PBEsol ΔSCF on r2SCAN+rVV10 geometries gives a Sb atom (in C6H18ClInSbSi2; bonded to 2 Si and In) of the adsorbed product of the step O-InCl2* + Sb(SiMe3)3 → O-InCl(Sb(SiMe3)2)* + SiMe3Cl (earlier: InCl3 monomer binds at O-H and loses Cl as HCl) on silanol-terminated SiO2 (α-cristobalite, (101) face) with 4.9 single ≡Si–OH sites per nm² (adsorbed at a surface density of 0.61 × 10¹⁴ per cm²) (remark: its lab check passed, but had no case like this; its calibration, in a metal, may not carry over; the product may have lower forms; less sure, as electrons probably drifted into a level that the hole pulls down) a Sb 3d5/2 binding energy (referenced to the vacuum level of the adsorbate-free surface, calibrated to one measured line) of 533.68 eV.